Calculated properties

When neutral V_Sb (next to 6 Te) in a sheet of Sb2SeTe2 (35-atom cell) is calculated with PBEsol (remark: doubtful), the work function φ is 5.41 eV.
We ran PBEsol on neutral H_i in Cu3Sn [P63/mmc, no. 194] (24-atom cell) and found that its density of states within about 0.4 eV of the Fermi energy is 0.261 states/eV per atom.
When a free-standing 2D crystal of 3R-NbSe2 [R3m, no. 160] (4 layers) is calculated with LDA, the cleaving energy is 0.32 J/m2.
When ScNbCS [R3m, no. 160] is calculated with PBEsol, the lattice parameter a is 3.306 Å and the lattice parameter c is 17.63 Å.